Relaxed structures from a DFT study of a Mo vacancy near the interface of amorphous HfO2 on monolayer MoS2

They can include metastable forms and reference structures, such as a clean host or a free molecule. Learned potentials proposed many of the starting structures, and made any amorphous part.

A periodic cell (H8Hf46Mo15O96S32, charge -2), relaxed in HSE06+D3(BJ):
197
Lattice="12.6898 0 0 0 10.9897 0 0 0 19.6023" pbc="T T T"
S 12.106 9.887 1.33
S 1.178 1.471 1.532
S 4.367 1.556 1.545
S 7.518 1.587 1.533
S 2.728 4.197 1.55
S 12.251 4.211 1.548
S 5.915 4.306 1.547
S 1.159 6.906 1.53
S 7.48 7.042 1.519
S 10.693 6.995 1.489
S 2.857 9.831 1.545
S 5.96 9.846 1.546
S 9.059 9.84 1.515
S 10.653 1.578 1.565
S 9.105 4.289 1.571
S 4.23 7.094 1.592
Mo 12.236 0.564 3.024
Mo 12.255 6.068 3.039
Mo 7.507 8.876 3.048
Mo 10.706 8.881 2.956
Mo 2.782 0.633 3.075
Mo 5.965 0.662 3.086
Mo 9.074 0.655 3.077
Mo 1.146 3.291 3.089
Mo 4.356 3.364 3.081
Mo 7.505 3.401 3.089
Mo 10.674 3.371 3.122
Mo 2.65 6.014 3.083
Mo 5.889 6.146 3.067
Mo 9.082 6.142 3.06
Mo 4.369 8.997 3.092
S 12.418 9.654 4.303
S 10.711 7.06 4.546
S 9.13 9.747 4.523
S 1.153 1.436 4.596
S 10.676 1.502 4.632
S 4.366 1.552 4.615
S 7.514 1.582 4.64
S 2.748 4.195 4.624
S 5.91 4.334 4.612
S 9.083 4.33 4.632
S 12.275 4.27 4.621
S 1.194 6.892 4.608
S 4.255 7.081 4.569
S 7.485 7.058 4.589
S 6 9.823 4.626
S 2.909 9.843 4.657
H 9.012 10.11 6.626
H 11.451 7.417 6.74
H 8.991 3.36 7.12
O 11.93 10.623 7.246
O 2.522 2.007 7.25
O 12.074 2.537 7.378
H 6.321 5.391 7.418
O 12.194 7.481 7.351
O 9.177 10.719 7.354
Hf 10.747 1.145 7.475
O 1.622 4.717 7.64
O 6.752 6.242 7.575
O 3.677 6.557 7.682
O 5.355 3.827 7.817
O 4.331 9.746 7.846
O 8.944 2.787 7.9
O 1.928 9.733 7.976
Hf 3.118 0.466 8.301
O 5.199 1.041 8.26
Hf 1.063 2.812 8.345
Hf 3.618 4.67 8.29
O 11.033 4.962 8.345
Hf 12.681 9.249 8.377
Hf 0.119 5.785 8.545
O 7.585 8.933 8.493
Hf 3.27 8.179 8.63
Hf 6.622 2.544 8.653
Hf 6.005 10.173 8.844
O 1.313 7.47 9.068
O 7.523 0.623 9.251
O 1.085 1.068 9.302
Hf 7.231 7.005 9.265
O 10.471 0.688 9.401
O 9.13 6.378 9.44
O 10.74 8.801 9.412
Hf 9.138 10.015 9.383
O 2.987 3.165 9.612
O 7.515 4.332 9.579
Hf 9.642 4.353 9.598
O 5.329 8.035 9.58
O 0.576 4.216 9.886
O 3.751 5.481 10.19
O 3.202 0.128 10.316
O 0.469 9.665 10.348
O 12.23 6.503 10.442
O 5.993 2.482 10.527
O 11.134 3.146 10.589
O 3.087 8.241 10.748
O 5.825 10.518 10.78
Hf 10.252 7.303 10.931
O 8.486 8.488 10.854
O 8.589 2.583 11.024
O 6.522 6.166 11.089
Hf 1.208 0.47 11.185
Hf 0.903 7.905 11.168
Hf 10.345 1.506 11.3
Hf 4.651 6.932 11.287
O 8.915 10.874 11.304
Hf 7.145 1.009 11.424
O 10.297 5.297 11.372
Hf 3 3.943 11.472
Hf 6.889 4.1 11.564
Hf 12.236 4.628 11.622
Hf 4.075 10.15 11.855
O 1.548 5.355 11.972
O 1.841 2.242 12.103
O 11.678 8.21 12.123
O 12.083 0.715 12.18
O 4.94 4.17 12.306
O 5.249 8.553 12.49
O 2.113 10.189 12.482
Hf 8.312 9.247 12.76
O 6.917 2.372 13.047
O 8.241 4.628 13.042
O 9.327 7.35 12.993
O 1.565 7.832 13.021
O 4.598 0.573 13.051
O 3.808 6.482 13.126
O 7.181 10.823 13.176
O 9.858 1.646 13.289
O 12.364 3.546 13.359
O 10.002 9.783 13.52
O 2.836 3.977 13.691
O 12.248 6.119 13.665
Hf 1.834 6.028 13.985
Hf 11.228 0.316 14.132
Hf 1.369 2.552 14.136
Hf 11.104 7.906 14.058
O 6.081 5.91 14.186
Hf 8.596 2.973 14.288
Hf 5.069 7.69 14.33
Hf 5.962 0.848 14.448
Hf 8.114 6.244 14.406
O 7.235 8.266 14.382
Hf 1.656 9.399 14.381
Hf 4.694 4.433 14.452
O 12.311 9.551 14.512
O 1.754 0.486 14.658
O 3.613 9.053 14.836
O 4.851 2.46 15.132
O 10.064 6.145 15.138
Hf 11.629 4.746 15.177
O 12.495 1.714 15.32
O 0.996 4.514 15.315
O 10.251 3.234 15.44
O 1.389 7.493 15.369
O 7.59 1.741 15.543
O 7.875 4.495 15.515
O 3.499 5.809 15.461
O 5.77 10.265 15.671
O 10.247 0.48 15.805
O 10.023 8.665 15.882
O 2.313 2.542 16.091
O 5.299 7.765 16.345
O 12.056 6.463 16.457
O 7.907 6.904 16.479
O 5.343 4.482 16.577
Hf 7.122 8.857 16.594
O 1.707 9.627 16.629
Hf 1.343 0.669 16.701
Hf 3.954 9.463 16.849
Hf 11.29 2.033 17.023
Hf 4.287 2.404 17.093
O 11.899 4.017 17.142
Hf 10.255 7.079 17.126
O 8.142 10.468 17.165
O 3.4 0.484 17.272
Hf 1.284 3.93 17.286
Hf 7.261 5.032 17.339
Hf 0.897 7.675 17.259
O 12.142 0.08 17.372
Hf 10.339 10.142 17.378
Hf 7.801 1.496 17.518
Hf 3.857 5.938 17.451
O 1.709 5.863 17.817
O 3.111 7.863 17.768
O 5.855 1.54 17.898
O 11.704 8.425 17.898
O 0.605 2.156 17.983
O 3.307 3.942 18.023
O 7.881 3.386 18.113
O 5.709 9.34 18.137
O 9.808 1.224 18.164
O 9.22 5.616 18.204
O 9.087 8.48 18.282
O 5.708 6.02 18.515
H 9.571 4.888 18.723
H 5.894 10.101 18.695
H 5.852 6.646 19.23
H 8.996 8.371 19.232

A periodic cell (H8Hf46Mo15O96S32, charge -3, net moment 1 μB), relaxed in HSE06+D3(BJ):
197
Lattice="12.6898 0 0 0 10.9897 0 0 0 19.6023" pbc="T T T"
S 12.086 9.925 1.313
S 1.188 1.476 1.537
S 4.386 1.59 1.528
S 7.527 1.613 1.521
S 2.744 4.222 1.541
S 12.269 4.222 1.54
S 5.936 4.329 1.537
S 1.166 6.947 1.529
S 10.713 7.023 1.484
S 7.504 7.07 1.507
S 5.963 9.875 1.534
S 9.06 9.87 1.499
S 10.651 1.607 1.555
S 9.124 4.314 1.563
S 4.257 7.106 1.565
S 2.829 9.852 1.574
Mo 10.692 8.908 2.945
Mo 12.217 0.6 3.02
Mo 12.282 6.075 3.035
Mo 7.515 8.908 3.034
Mo 2.834 0.647 3.075
Mo 5.974 0.695 3.075
Mo 9.076 0.682 3.068
Mo 1.168 3.31 3.08
Mo 4.374 3.393 3.07
Mo 7.522 3.427 3.078
Mo 10.682 3.389 3.117
Mo 2.684 6.047 3.061
Mo 5.911 6.172 3.051
Mo 9.101 6.163 3.052
Mo 4.391 8.995 3.078
S 12.389 9.692 4.296
S 10.728 7.094 4.533
S 9.128 9.774 4.514
S 1.159 1.445 4.576
S 10.669 1.527 4.636
S 4.395 1.593 4.614
S 7.521 1.609 4.631
S 2.765 4.231 4.609
S 12.293 4.279 4.614
S 5.929 4.364 4.599
S 9.097 4.356 4.626
S 1.195 6.922 4.586
S 4.276 7.092 4.557
S 7.504 7.088 4.573
S 6.003 9.847 4.614
S 2.909 9.883 4.644
H 9.005 10.115 6.611
H 11.512 7.42 6.677
H 8.967 3.357 7.115
O 2.531 2.015 7.272
O 11.94 10.631 7.27
O 12.063 2.54 7.412
H 6.321 5.4 7.39
O 12.199 7.48 7.355
O 9.18 10.703 7.356
Hf 10.743 1.143 7.451
O 6.75 6.242 7.585
O 1.617 4.712 7.651
O 3.683 6.547 7.694
O 5.354 3.82 7.827
O 8.925 2.795 7.903
O 4.332 9.737 7.859
O 1.929 9.723 7.99
Hf 3.118 0.457 8.298
O 5.199 1.035 8.269
Hf 3.615 4.659 8.286
Hf 1.062 2.808 8.356
O 11.03 4.959 8.357
Hf 12.682 9.243 8.38
Hf 0.116 5.784 8.54
O 7.584 8.927 8.504
Hf 3.27 8.169 8.635
Hf 6.623 2.541 8.653
Hf 6.006 10.169 8.847
O 1.316 7.457 9.081
O 7.523 0.618 9.255
O 1.089 1.062 9.31
Hf 7.229 6.998 9.272
O 10.454 0.696 9.392
O 9.129 6.374 9.448
O 10.741 8.801 9.423
Hf 9.139 10.014 9.38
O 2.987 3.166 9.626
O 7.51 4.333 9.59
Hf 9.638 4.348 9.602
O 5.329 8.027 9.59
O 0.577 4.214 9.897
O 3.749 5.48 10.194
O 3.205 0.124 10.318
O 12.224 6.5 10.442
O 0.473 9.656 10.357
O 5.996 2.477 10.533
O 11.131 3.145 10.597
O 3.087 8.238 10.756
O 5.828 10.512 10.785
Hf 10.251 7.302 10.937
O 8.486 8.484 10.862
O 8.588 2.579 11.027
O 6.522 6.162 11.101
Hf 1.211 0.464 11.19
Hf 0.903 7.894 11.175
Hf 10.344 1.5 11.295
Hf 4.651 6.926 11.293
O 8.914 10.869 11.308
Hf 7.146 1.004 11.429
O 10.294 5.295 11.38
Hf 2.994 3.949 11.476
Hf 6.886 4.095 11.571
Hf 12.232 4.628 11.624
Hf 4.077 10.145 11.858
O 1.543 5.367 11.977
O 1.84 2.24 12.11
O 11.679 8.203 12.13
O 12.082 0.711 12.178
O 4.935 4.166 12.309
O 5.249 8.55 12.495
O 2.119 10.191 12.492
Hf 8.31 9.242 12.767
O 8.241 4.621 13.047
O 9.328 7.346 13.001
O 1.566 7.835 13.031
O 4.604 0.562 13.06
O 6.917 2.367 13.053
O 3.806 6.48 13.132
O 7.184 10.82 13.186
O 9.857 1.643 13.288
O 12.365 3.549 13.362
O 10.002 9.779 13.522
O 2.83 3.98 13.695
O 12.249 6.122 13.678
Hf 1.831 6.031 13.996
Hf 11.227 0.315 14.136
Hf 1.366 2.552 14.142
Hf 11.103 7.906 14.068
O 6.08 5.906 14.184
Hf 8.594 2.966 14.297
Hf 5.07 7.688 14.337
Hf 8.113 6.24 14.411
O 7.234 8.26 14.385
Hf 1.659 9.399 14.393
Hf 5.964 0.841 14.463
Hf 4.69 4.433 14.457
O 12.312 9.551 14.512
O 1.752 0.486 14.664
O 3.615 9.052 14.848
O 4.846 2.456 15.129
O 10.064 6.141 15.145
Hf 11.628 4.745 15.186
O 12.491 1.715 15.318
O 0.994 4.515 15.324
O 10.251 3.232 15.44
O 1.383 7.495 15.381
O 7.871 4.491 15.517
O 3.498 5.812 15.466
O 7.589 1.735 15.553
O 5.771 10.26 15.691
O 10.249 0.474 15.807
O 10.023 8.659 15.886
O 2.306 2.543 16.094
O 5.3 7.758 16.343
O 12.054 6.461 16.47
O 7.907 6.893 16.477
O 5.341 4.479 16.57
Hf 7.128 8.844 16.622
O 1.707 9.627 16.637
Hf 1.343 0.669 16.708
Hf 3.962 9.464 16.865
Hf 11.288 2.029 17.028
Hf 4.283 2.408 17.094
O 11.895 4.014 17.143
Hf 10.252 7.078 17.137
O 8.148 10.466 17.153
O 3.4 0.484 17.27
Hf 1.28 3.93 17.297
Hf 7.264 5.025 17.347
Hf 0.895 7.676 17.276
O 12.142 0.077 17.366
Hf 10.338 10.142 17.392
Hf 7.792 1.485 17.537
Hf 3.858 5.94 17.459
O 1.708 5.864 17.815
O 3.109 7.862 17.767
O 5.848 1.556 17.891
O 11.694 8.427 17.901
O 0.598 2.153 17.98
O 3.304 3.946 18.018
O 7.894 3.378 18.102
O 5.714 9.293 18.148
O 9.809 1.214 18.162
O 9.212 5.616 18.208
O 9.061 8.477 18.275
O 5.712 6.01 18.509
H 9.549 4.931 18.792
H 5.886 9.9 18.878
H 8.962 8.368 19.225
H 5.837 6.568 19.284

A periodic cell (H8Hf46Mo15O96S32, charge -4), relaxed in HSE06+D3(BJ):
197
Lattice="12.6898 0 0 0 10.9897 0 0 0 19.6023" pbc="T T T"
S 12.005 9.97 1.285
S 1.152 1.488 1.528
S 4.34 1.599 1.505
S 7.484 1.627 1.505
S 10.598 1.635 1.548
S 2.714 4.249 1.532
S 12.237 4.23 1.532
S 5.906 4.33 1.524
S 1.128 6.987 1.545
S 10.707 7.049 1.489
S 4.255 7.1 1.523
S 7.49 7.086 1.494
S 5.897 9.877 1.526
S 8.994 9.899 1.479
S 9.095 4.336 1.557
S 2.758 9.849 1.572
Mo 10.623 8.957 2.933
Mo 12.165 0.64 3.005
Mo 2.704 6.084 3.043
Mo 12.289 6.073 3.035
Mo 5.889 6.181 3.03
Mo 9.081 6.182 3.045
Mo 7.465 8.929 3.018
Mo 2.799 0.647 3.058
Mo 5.923 0.708 3.055
Mo 9.023 0.701 3.06
Mo 1.139 3.322 3.068
Mo 4.336 3.398 3.053
Mo 7.489 3.44 3.067
Mo 10.641 3.406 3.114
Mo 4.335 8.954 3.054
S 12.325 9.728 4.251
S 4.274 7.092 4.549
S 10.72 7.127 4.514
S 9.062 9.797 4.51
S 1.126 1.454 4.557
S 10.622 1.544 4.636
S 4.352 1.599 4.597
S 7.468 1.621 4.62
S 2.741 4.261 4.59
S 12.267 4.278 4.606
S 5.895 4.372 4.581
S 9.059 4.377 4.621
S 1.154 6.927 4.578
S 7.477 7.105 4.556
S 5.932 9.849 4.587
S 2.849 9.885 4.62
H 11.568 7.423 6.63
H 8.992 10.12 6.592
H 8.95 3.351 7.104
O 2.544 2.017 7.287
O 11.963 10.632 7.282
Hf 10.751 1.133 7.416
O 12.061 2.536 7.438
H 6.332 5.41 7.352
O 12.205 7.478 7.36
O 9.197 10.68 7.356
O 6.756 6.241 7.595
O 1.623 4.704 7.66
O 3.697 6.536 7.703
O 5.363 3.809 7.834
O 8.913 2.801 7.902
O 4.343 9.726 7.867
O 1.94 9.712 8.002
Hf 3.129 0.447 8.292
O 5.209 1.027 8.274
Hf 3.622 4.648 8.28
Hf 1.069 2.801 8.362
O 11.039 4.951 8.365
Hf 0.003 9.235 8.382
Hf 0.123 5.781 8.532
O 7.593 8.919 8.513
Hf 6.635 2.536 8.65
Hf 3.282 8.159 8.639
Hf 6.017 10.164 8.847
O 1.329 7.444 9.088
O 7.533 0.611 9.255
O 1.102 1.055 9.317
Hf 7.239 6.99 9.277
O 10.451 0.701 9.377
O 10.755 8.799 9.433
Hf 9.152 10.011 9.373
O 9.139 6.368 9.453
O 2.999 3.165 9.635
O 7.517 4.333 9.599
Hf 9.645 4.34 9.602
O 5.339 8.019 9.598
O 0.591 4.21 9.905
O 3.76 5.478 10.195
O 3.22 0.116 10.317
O 12.23 6.495 10.439
O 0.49 9.644 10.365
O 6.011 2.47 10.535
O 11.142 3.142 10.6
O 3.098 8.232 10.762
O 5.844 10.505 10.788
Hf 10.262 7.298 10.94
O 8.497 8.477 10.868
O 8.601 2.572 11.023
O 6.534 6.158 11.111
Hf 1.226 0.456 11.194
Hf 0.915 7.879 11.18
Hf 10.357 1.49 11.285
Hf 4.661 6.92 11.298
O 8.926 10.863 11.307
Hf 7.159 0.999 11.43
O 10.304 5.289 11.385
Hf 3 3.953 11.478
Hf 6.895 4.088 11.576
Hf 12.241 4.625 11.622
Hf 4.091 10.141 11.859
O 1.55 5.379 11.98
O 1.853 2.236 12.115
O 11.693 8.192 12.135
O 12.093 0.706 12.172
O 4.944 4.162 12.311
O 5.261 8.547 12.498
O 2.139 10.192 12.501
Hf 8.322 9.236 12.771
O 9.342 7.341 13.007
O 1.58 7.837 13.039
O 4.625 0.554 13.063
O 6.932 2.361 13.056
O 8.253 4.615 13.05
O 3.818 6.478 13.139
O 7.2 10.817 13.191
O 9.87 1.64 13.284
O 12.383 3.553 13.364
O 10.014 9.775 13.523
O 2.837 3.984 13.697
O 12.265 6.126 13.693
Hf 1.841 6.033 14.007
Hf 11.237 0.315 14.137
Hf 1.378 2.552 14.146
Hf 11.114 7.906 14.077
O 6.093 5.902 14.185
Hf 8.607 2.961 14.303
Hf 5.086 7.688 14.344
Hf 8.127 6.236 14.416
O 7.248 8.253 14.386
Hf 1.674 9.398 14.403
Hf 5.981 0.835 14.473
Hf 4.699 4.435 14.463
O 12.327 9.553 14.507
O 1.768 0.485 14.669
O 3.63 9.049 14.857
O 4.857 2.453 15.126
Hf 11.642 4.745 15.196
O 10.079 6.14 15.153
O 12.503 1.714 15.314
O 1.008 4.515 15.332
O 10.267 3.229 15.437
O 1.39 7.495 15.392
O 7.886 4.488 15.518
O 3.509 5.812 15.472
O 7.605 1.73 15.561
O 5.788 10.253 15.698
O 10.267 0.469 15.808
O 10.048 8.654 15.89
O 2.317 2.544 16.096
O 5.314 7.752 16.344
O 12.069 6.452 16.49
O 7.922 6.888 16.478
O 5.356 4.477 16.564
Hf 7.143 8.837 16.646
O 1.72 9.626 16.643
Hf 1.36 0.667 16.713
Hf 3.981 9.463 16.878
Hf 11.303 2.025 17.03
Hf 4.295 2.408 17.094
O 11.909 4.008 17.145
O 8.171 10.463 17.138
Hf 10.269 7.076 17.15
O 3.415 0.484 17.264
Hf 1.294 3.93 17.307
Hf 0.91 7.675 17.294
O 12.16 0.075 17.36
Hf 7.282 5.019 17.355
Hf 10.356 10.142 17.409
Hf 3.875 5.939 17.47
Hf 7.801 1.473 17.553
O 1.726 5.863 17.818
O 3.123 7.86 17.765
O 5.858 1.558 17.879
O 11.707 8.43 17.903
O 0.61 2.149 17.976
O 3.32 3.947 18.013
O 7.914 3.369 18.091
O 9.825 1.206 18.158
O 9.223 5.614 18.209
O 5.729 9.29 18.152
O 9.064 8.475 18.274
O 5.734 6.006 18.502
H 9.542 4.972 18.852
H 5.873 9.781 18.976
H 8.965 8.373 19.226
H 5.846 6.491 19.328

A periodic cell (H8Hf46Mo15O96S32, charge +2), relaxed in HSE06+D3(BJ):
197
Lattice="12.6898 0 0 0 10.9897 0 0 0 19.6023" pbc="T T T"
S 7.577 1.322 1.645
S 12.363 4.012 1.643
S 6.022 4.071 1.607
S 9.207 4.085 1.617
S 1.293 6.608 1.568
S 7.61 6.841 1.609
S 10.83 6.865 1.617
S 1.25 1.302 1.679
S 4.408 1.3 1.657
S 10.777 1.345 1.686
S 2.869 4.014 1.67
S 4.41 6.851 1.672
S 6.001 9.579 1.655
S 9.184 9.601 1.663
S 12.421 9.572 1.941
S 2.445 9.298 2.477
Mo 7.605 3.182 3.15
Mo 9.206 5.933 3.129
Mo 12.408 5.868 3.126
Mo 5.986 0.396 3.204
Mo 9.162 0.431 3.19
Mo 1.263 3.131 3.211
Mo 4.487 3.138 3.188
Mo 10.756 3.184 3.197
Mo 2.829 5.841 3.201
Mo 6.031 5.897 3.152
Mo 7.595 8.657 3.177
Mo 10.748 8.703 3.208
Mo 2.844 0.546 3.269
Mo 12.346 0.491 3.279
Mo 4.581 8.616 3.259
S 2.694 9.47 4.488
S 7.577 1.361 4.71
S 2.901 4.03 4.725
S 6.056 4.091 4.703
S 9.169 4.136 4.693
S 12.357 4.096 4.711
S 1.316 6.708 4.683
S 4.487 6.793 4.739
S 7.628 6.815 4.681
S 10.804 6.819 4.66
S 9.156 9.564 4.691
S 1.252 1.375 4.802
S 4.462 1.357 4.786
S 10.697 1.378 4.753
S 6.078 9.581 4.792
S 12.364 9.631 4.835
O 11.997 9.927 6.326
H 9.397 10.181 6.572
H 8.748 3.699 7.116
H 11.016 7.334 7.1
O 2.49 2.101 7.221
O 12.077 2.264 7.289
O 9.505 10.779 7.321
O 11.93 7.365 7.389
H 6.252 5.499 7.458
Hf 10.326 1.629 7.56
O 1.506 4.748 7.594
O 6.727 6.338 7.554
O 3.582 6.622 7.633
O 8.705 2.943 7.722
O 4.29 9.833 7.747
O 5.274 3.934 7.781
O 1.856 9.823 7.811
O 5.141 1.124 8.236
Hf 3.078 0.542 8.275
Hf 1.008 2.834 8.345
Hf 3.527 4.726 8.272
O 10.942 4.773 8.346
Hf 12.68 9.142 8.281
O 7.595 9.045 8.442
Hf 12.684 5.744 8.542
Hf 3.227 8.268 8.548
Hf 6.507 2.639 8.637
Hf 5.975 10.248 8.793
O 1.193 7.569 8.87
O 7.531 0.719 9.11
O 1.076 1.084 9.25
O 10.456 0.867 9.342
Hf 7.22 7.093 9.255
O 10.759 8.945 9.312
O 9.148 6.481 9.412
Hf 9.127 10.111 9.354
O 5.296 8.146 9.509
O 2.896 3.209 9.568
O 7.464 4.452 9.574
Hf 9.566 4.465 9.762
O 0.5 4.238 9.87
O 3.743 5.499 10.155
O 0.468 9.702 10.225
O 3.191 0.15 10.255
O 12.214 6.574 10.395
O 5.948 2.563 10.513
O 3.001 8.234 10.626
O 11.092 3.255 10.671
O 5.842 10.618 10.725
O 8.503 8.598 10.807
Hf 10.251 7.42 10.925
O 8.579 2.689 10.952
O 6.48 6.282 11.062
Hf 0.881 7.975 11.128
Hf 1.184 0.504 11.151
Hf 4.589 7.013 11.232
O 8.909 10.983 11.247
Hf 10.347 1.587 11.325
Hf 7.141 1.114 11.393
O 10.284 5.435 11.413
Hf 2.984 3.973 11.462
Hf 6.824 4.202 11.568
Hf 12.228 4.713 11.675
Hf 4.095 10.273 11.838
O 1.542 5.394 11.93
O 12.068 0.746 12.142
O 1.831 2.272 12.07
O 11.675 8.313 12.084
O 4.91 4.237 12.298
O 5.188 8.636 12.432
O 2.111 10.227 12.418
Hf 8.302 9.339 12.737
O 4.599 0.717 12.986
O 6.921 2.463 13.005
O 8.214 4.721 13.004
O 9.317 7.449 12.958
O 1.53 7.888 12.971
O 3.787 6.559 13.081
O 7.166 10.915 13.125
O 9.848 1.733 13.274
O 12.355 3.584 13.354
O 9.989 9.872 13.494
O 12.223 6.161 13.594
O 2.822 4.033 13.665
Hf 1.827 6.089 13.952
Hf 11.093 7.978 14.039
Hf 11.226 0.389 14.127
Hf 1.37 2.603 14.12
O 6.059 5.983 14.165
Hf 8.588 3.073 14.272
Hf 5.047 7.765 14.285
O 7.207 8.353 14.333
Hf 1.642 9.463 14.336
Hf 5.957 0.945 14.416
Hf 4.678 4.502 14.447
Hf 8.094 6.335 14.377
O 12.297 9.622 14.494
O 1.741 0.548 14.62
O 3.599 9.135 14.786
O 4.844 2.534 15.131
O 10.043 6.22 15.099
Hf 11.617 4.817 15.157
O 12.493 1.775 15.324
O 0.984 4.587 15.291
O 1.39 7.56 15.319
O 10.238 3.31 15.432
O 3.482 5.88 15.432
O 7.575 1.83 15.505
O 7.861 4.588 15.493
O 5.75 10.355 15.617
O 10.231 0.57 15.788
O 10.024 8.742 15.85
O 2.308 2.604 16.076
O 5.27 7.853 16.316
O 12.034 6.566 16.38
O 7.891 7.008 16.458
Hf 7.081 8.96 16.539
O 5.327 4.562 16.577
O 1.69 9.692 16.59
Hf 1.322 0.736 16.679
Hf 3.92 9.531 16.804
Hf 11.28 2.113 17.018
Hf 4.275 2.462 17.087
O 11.888 4.104 17.132
Hf 10.235 7.155 17.094
O 8.127 10.545 17.134
Hf 0.878 7.747 17.204
O 3.376 0.55 17.276
Hf 1.275 3.999 17.26
Hf 7.242 5.123 17.313
Hf 10.318 10.214 17.33
O 12.121 0.15 17.384
Hf 3.839 6.01 17.42
Hf 7.801 1.585 17.477
O 1.688 5.941 17.791
O 3.103 7.945 17.778
O 5.854 1.58 17.901
O 11.702 8.478 17.905
O 0.597 2.229 17.98
O 3.294 4.012 18.021
O 7.849 3.473 18.103
O 5.675 9.519 18.104
O 9.791 1.305 18.168
O 9.209 5.701 18.206
O 9.107 8.571 18.284
H 5.847 10.42 18.411
O 5.694 6.129 18.517
H 9.581 4.908 18.597
H 5.861 6.925 19.026
H 9.069 8.423 19.23
